S_W substitutional defect at the coincidence-site interface of tetragonal-phase WSi2(110) and Ta-terminated WC-structured TaN(0001), one solute atom per 0.71 nm², matched at 4:9 surface cells, rotated by 0.2°, TaN strained by 3.1% and 2.3% | r2SCAN (remark: not checked against measurements; an idealized interface, with no sites tried inside the TaN; the host has moments that may be an artifact; the conductor would break within itself first) | substitutional-solute segregation energy to the WSi2 fracture surface from bulk WSi2 (negative for favorable segregation) -6.69 eV
P replacing Si at the coincidence heterointerface of the tetragonal polymorph of WSi2, (110) face, and the Ti-terminated (111) face of TiN, one solute atom per 0.71 nm², matched at 4:9 surface cells, rotated by 0.2°, TiN strained by 1.2% and 0.4% | r2SCAN (remark: not checked against measurements; an idealized interface, with no sites tried inside the TiN; the conductor would break within itself first) | bulk-to-surface segregation energy (substitutional in WSi2 to the TiN fracture face, negative when the surface is preferred) -1.48 eV
C substituting for Si at the coincidence interface of tetragonal WSi2(110) with Si-terminated 3C-SiC(111), one solute atom per 0.71 nm², matched at 4:9 surface cells, rotated by 0.2°, SiC strained by -1.7% and -2.5% | r2SCAN (remark: not checked against measurements; an idealized interface, with no sites tried inside the SiC; a lower, rearranged form isn't counted; may not be fully relaxed; includes a transfer of charge that parted faces wouldn't have) | bulk-to-surface segregation energy (substitutional in WSi2 to the SiC fracture face, negative when the surface is preferred) -1.65 eV